We ran hybrid DFT (HSE06) on Cs2Au2TeSe (space group C2/m, monoclinic) (2 + 2 superlattice) and found that its Te–neighbour distance averaged over the 2 closest atoms is 2.592 Å and its Se–neighbour distance averaged over the 2 closest atoms is 2.434 Å.
We ran DFT (PBEsol) on Sr2Al2Sn3 (space group C2/m, monoclinic) and found that its E_form is -0.4 eV/atom.
We ran DFT (PBEsol) on LaYAu2O4 (space group P-6m2, hexagonal) (2 + 2 superlattice) and found that its me* is 0.50 m0.
When Nb2AlGa (space group I-4m2, tetragonal) (1 + 1 superlattice) is calculated with DFT (PBEsol), the E_form is -0.3 eV/atom.
We ran DFT (r2SCAN) on Sc3InSe3S3 (space group R3) (2 + 2 superlattice) and found that its mean atomic volume is 23 Å^3/atom.
We ran HSE12s on a 2D form of Sb2S2Te (two layers, parallel, S over S) and found that its ionisation energy is 6.1 eV.
We ran DFT (r2SCAN) on Li4SiGeTe6 (space group Pmm2, orthorhombic) (1 + 1 superlattice) and found that its mean atomic volume is 30 Å^3/atom.
When CoNiPt2 (space group Pmmm, orthorhombic) (3 + 3 superlattice) is calculated with DFT (r2SCAN) (remark: doubtful: it includes the strain energy of another functional's geometry), the E_form is -0.1 eV/atom.